Computed values

According to r2SCAN+SOC, Ag substituting for Pd in Rh2Pd (P-3m1) (1 in 9) has a substitutional energy of 0.4 eV.